Simulation summary

rhodium thermal ALD on Rh(211), metal precursor dicarbonyl(cyclopentadienyl)rhodium(I), co-reactant O3, doses: 10 Pa for 2 s then 100 Pa for 10 s, with 5 s purges by a mean-field microkinetic model on optB88-vdW//rev-vdW-DF2 (worse than guessing on published processes) (remark: this model missed its lab check; every site acts as a step edge in the model; the precursor already loosens a ligand as it lands; the model has no sink for the precursor's carbon, so any that stays limits growth; crowding rests on a rough rule; saturation is unsure, as dense layers rebuild the surface; self-limited growth) → net Rh growth per cycle at 200 °C 4.5 atoms/nm², net Rh growth per cycle at 300 °C 5.1 atoms/nm², net Rh growth per cycle at 400 °C 4.5 atoms/nm²